Simulation summary

Calculations on K2SrNi(NO2)6 in Fm-3, No. 202 with r2SCAN+U yield a nearest neighbours (N–O) of 1.25 Å, a nearest neighbours (Ni–N) of 2.08 Å, a nearest neighbours (Sr–O) of 2.72 Å and a nearest neighbours (K–O) of 3.05 Å.

Calculations on HoIrF7 in P21 with r²SCAN yield a sizes of spin moments without 4f moments (with spin-orbit coupling, Ir) of 0.30 μB and a net spin moment without 4f moments (with spin-orbit coupling) of 0.61 μB per formula unit.

Calculations on Zr4InC3 in P63/mmc, No. 194 with r²SCAN yield a shear modulus of 115 GPa, a Young's modulus of 279 GPa, a Poisson ratio of 0.21, a density of 6.79 g/cm³, a hydrostatic bulk modulus of 159 GPa and a universal anisotropy index of 0.08.

Calculations on CaPdZnSi2 in I-4m2, No. 119 with r²SCAN yield a states at the Fermi level of 0.27 per eV per atom.

Calculations on R-phase BiFeO3 with r2SCAN+U yield a mean Bader charge (Bi) of 1.95 e, a mean Bader charge (Fe) of 1.89 e and a mean Bader charge (O) of -1.28 e.

Calculations on La2Ir3ZnSb4 in P-4m2, No. 115 with r²SCAN yield an absorption of a small sphere in water (400 to 700 nm) of 15 μm²/μm³ and an absorption of a small sphere in water (700 to 1350 nm) of 7.9 μm²/μm³.

With r²SCAN, we obtain for MnNi3 in Pmmm, No. 47 a nearest neighbours (Ni–Ni) of 2.42 Å and a nearest neighbours (Mn–Ni) of 2.53 Å.

Calculations on K3Ca2WO6 in C2/m, No. 12 with r2SCAN+U yield a mean Bader charge (K) of 0.81 e, a mean Bader charge (Ca) of 1.55 e, a mean Bader charge (W) of 2.79 e and a mean Bader charge (O) of -1.39 e.

Calculations on Y2Cu2Se in R-3m, No. 166 with r²SCAN yield a calculated band gap of 0.00 eV.

With r2SCAN shifted to the HSE06 gap, we obtain for LiBaAlP2 in C2/m, No. 12 a calculated onset above band gap of 0.67 eV, an onset of direct absorption at 10 per μm of 2.76 eV, a direct absorption at 589 nm of 0.87 per μm and an efficiency of an ideal solar cell 0.5 μm thick by direct absorption of 20.6 %.

With r2SCAN+rVV10, we obtain for BaSrPd in C2/m, No. 12 a mean Bader charge (Ba) of 0.90 e, a mean Bader charge (Sr) of 0.84 e and a mean Bader charge (Pd) of -1.74 e.

Calculations on MgFeO(BO3) warwickite with r2SCAN+U yield a nearest neighbours (B–O) of 1.34 Å, a nearest neighbours (Fe–O) of 1.97 Å and a nearest neighbours (Mg–O) of 2.00 Å.

Calculations on CaZrO3 in I4/mcm, No. 140 with r²SCAN yield an electron mass (in the ab plane) of 1.1 m_e and an electron mass (along c) of 0.58 m_e.

Calculations on the 119Sn Mössbauer spectrum of SrSnO3 in P21/c, No. 14 with r²SCAN yield an isomer shift against CaSnO3 or SnO2 (Sn) of 0.25 mm/s, a quadrupole splitting (Sn) of 1.28 mm/s, a field gradient Vzz (Sn) of -14.4 ×10²¹ V/m² and a field gradient's asymmetry (Sn) of 0.66.

Calculations on Cu3AuS2 in P1, No. 1 with r²SCAN yield a nearest neighbours (Cu–S) of 2.17 Å and a nearest neighbours (Au–S) of 2.36 Å.

Calculations on Co2Ir in Cm, No. 8 with r²SCAN yield an elastic constant (C11) of 433 GPa, an elastic constant (C12) of 160 GPa, an elastic constant (C13) of 190 GPa, an elastic constant (C22) of 426 GPa, an elastic constant (C23) of 196 GPa and an elastic constant (C33) of 400 GPa.

Calculations on FeNi3 in Pmmm, No. 47 with r²SCAN yield a bulk modulus of 209 GPa.

With r²SCAN, we obtain for Li2YPO in P4/mmm, No. 123 a nearest neighbours (Li–O) of 2.00 Å, a nearest neighbours (Y–O) of 2.28 Å and a nearest neighbours (Y–P) of 2.83 Å.

With r2SCAN + SOC, we obtain for Al2GeS4 in Cccm, No. 66 a valence spin splitting of 0.00 meV, a valence spin splitting coefficient α of 0.00 eV Å, a conduction spin splitting of 0.00 meV and a conduction spin splitting coefficient α of 0.00 eV Å.

Calculations on TmPtSn in P-62m, No. 189 with r²SCAN yield a field gradient Vzz (Sn) of 7.75 ×10²¹ V/m² and a field gradient's asymmetry (Sn) of 0.68.

In the lab, PrCrO3 (Pnma) shows a density of 6.949 g/cm³ (perovskite, from unit-cell volume). With r2SCAN+U, we obtain for perovskite PrCrO3 a shear modulus of 98.9 GPa, a Young's modulus of 253 GPa, a Poisson ratio of 0.28, a density of 6.85 g/cm³, a hydrostatic bulk modulus of 187 GPa and a universal anisotropy index of 0.21.

With r2SCAN+rVV10, we obtain for LaBi2Sb2 in Cmcm a band centre from the Fermi level (filled shells, Bi 6p) of -2.92 eV, an electrons per atom (filled shells, Sb 5s) of 1.6, a band centre from the Fermi level (filled shells, Sb 5s) of -9.15 eV, an electrons per atom (filled shells, Sb 5p) of 3.4 and a band centre from the Fermi level (filled shells, Sb 5p) of -2.53 eV.

With r²SCAN, we obtain for Sc8OSe4S3 in R-3m, No. 166 a plasma frequency of 2.33 eV, a rms Fermi velocity of 3.26 ×10⁵ m/s, a resistivity times mean free path of 31.7 ×10⁻¹⁶ Ω m², a lowest plasma frequency of 1.39 eV, a highest plasma frequency of 2.67 eV and a resistivity times mean free path along best axis of 24.5 ×10⁻¹⁶ Ω m².

With r2SCAN+rVV10, we obtain for Cs4HgCl6 in P4/mnc a nearest neighbours (Hg–Cl) of 2.39 Å and a nearest neighbours (Cs–Cl) of 3.40 Å.